{"formula": "La₃Au₂Pb₄", "sg": "No. 12", "xc": "r2SCAN meta-GGA", "mean Pb-site bond distance (CN = 3) [Å]": 2.930}
{"formula": "Ca₃Ga₄Pb₂", "sg": "No. 12", "xc": "GGA-PBEsol", "mean Pb-site bond distance (CN = 3) [Å]": 2.831}
{"formula": "Pb₂Te₅", "sg": "No. 12", "xc": "r2SCAN meta-GGA", "mean Pb-site bond distance (CN = 3) [Å]": 3.035}